Crystal, Case, Functional, Remark, Result
freestanding (111)-oriented monoclinic Hf0.5Zr0.5O2 (P21/c) thin film with a thickness of 5 cation layers, "alternately stacked hafnium and zirconium planes, uncoated", r²SCAN+rVV10, the same calculation in HSE06 missed its lab check; the k-mesh can miss a band edge, average bulk-referenced IP of the two surfaces 7.28 eV
isolated slab with 7 metal-atom layers built from bulk ferroelectric Pca21 ZrO2 in the (011) orientation, "polar axis ∥ c, adsorbate-free", HSE06 on r²SCAN+rVV10 geometries, not checked against measurements; it may have no barrier to the lower form; only metastable; the k-mesh can miss a band edge, ionisation potential at the positive polar surface 5.16 eV; ionisation potential at the negatively polarised face 6.93 eV; EA of the positively polarized surface 1.56 eV; depth of the conduction band minimum below the vacuum level of the negative polar face 3.33 eV; calculated E_g (counting any surface states) 3.6 eV
free-standing (112) slab of tetragonal (P42/nmc) HfO2 with 3 cation layers, "3.6 x 3.6 x 5.2 Å reference cell for hkl, uncovered surfaces, symmetry kept fixed", HSE06 on r²SCAN+rVV10 geometries, this method missed its lab check; keeps its phase only while its symmetry is held; the k-mesh can miss a band edge, average bulk-referenced IP of the two surfaces 7.31 eV